Within r²SCAN, Al₂FeSi (space group P6₃/mmc, #194) is found to have a volume of 13.1 Å³ per atom.
Within r²SCAN, NaNi2InTe2 (space group P63/mmc) is found to have a volume of 21.6 Å³ per atom.